At the DFT (PBEsol) level, the (10-10) surface of Zr6GeBi2 (space group P-62m) (6.6 Å film) (remark: doubtful: the average over energy may be far from the value at the Fermi level itself, and can even change the other way) shows a D(E) averaged from about 0.2 eV below to about 0.2 eV above E_F of 1.053 states/eV per atom.
At the DFT (r2SCAN) level, As-site Ge in BaTa2As2O11 (space group R-3m) (12.5% Ge doping) shows a unit-cell parameter a of 5.470 angstrom, a lattice constant c of 28.84 angstrom and a change in average atomic volume of 0.122 %.
At the DFT (r2SCAN) level, Mo2Ir3Co3 (space group Amm2) shows a unit-cell parameter a of 4.255 angstrom, a length of lattice vector b of 5.373 angstrom, a lattice constant c of 9.308 angstrom, a D_calc of 14.76 g/cm³, an avg. NN distance r_NN of 2.630 angstrom and an average distance from Mo to its 12 nearest neighbors of 2.662 angstrom.
According to HISS, O-site H in scheelite-type SrMoO4 (space group I4_1/a) (12.5% H doping) (remark: doubtful) has a computed maximum gap around the Fermi energy of 3.197 eV.
According to AM05, a neutral Nb-on-Ni antisite in NbCo4Ni (space group F-43m) (24-atom cell) (remark: doubtful) has a net magnetic moment of the simulation cell (spin only) of 12.62 μB.
At the r2SCAN+rVV10 level, SnGeTe (space group P2_1/m) shows a D(E) averaged from about 0.4 eV below to about 0.4 eV above E_F of 0.181 states/eV per atom, a Hill-averaged shear modulus G_H of 14.60 GPa, a Hill-averaged Young's modulus of 38.48 GPa, a Sn2Te–Ge2Te mixing energy (Cmcm endmembers as reference) of 74.79 meV/atom and an isotropic Poisson ratio (VRH) of 0.317.
According to DFT (r2SCAN), VMoO5(0 1 0) (space group Cm) (d_slab = 5.6 Å) has a D(E) averaged from about 0.2 eV below to about 0.2 eV above E_F of 0.213 states/eV per atom.
At the hybrid DFT (HSE06) level, Tl substituting for In in Y5InGa2 (space group Fmmm) (1 in 4) shows a substitution energy E_sub of 0.14 eV.
According to PET-OMat-S (machine-learned potential), CrPdAs (space group Pnma) has a V/N of 15.7 A^3/atom.
According to DFT (r2SCAN), Sr2CdAsSb (space group Cmc2_1) has a unit-cell parameter a of 4.591 angstrom, a length of lattice vector b of 17.12 angstrom and a lattice constant c of 8.025 angstrom.
At the DFT (PBEsol) level, Ga-site Zn in Ga2Si2O7 (space group C2/m) (1 out of 8) shows a net magnetic moment of the simulation cell (spin only) of 1 μB and a maximum atom-resolved spin moment of 0.106 μB.
At the rVV10 level, Co3NiSe7S (space group Cm) shows a D(E) averaged from about 0.4 eV below to about 0.4 eV above E_F of 0.666 states/eV per atom and a Co3NiSe8–Co3NiS8 mixing energy (C2/m endmembers as reference) of 1.527 meV/atom.